DFT results

scandium tantalum oxide (Sc3TaO7) (No. 20), +1% (001) biaxial strain by DFT (PBE) -> total energy per atom referenced to zero strain 1.661 meV per atom, average in-plane stress (tensile positive) 2.519 GPa
AlB3N4 (No. 215), uniaxial [111] strain of +3% by GFN1-xTB (tight binding) -> total energy per atom referenced to zero strain 9.819 meV per atom, applied uniaxial stress (σ > 0 for tension) 14.20 GPa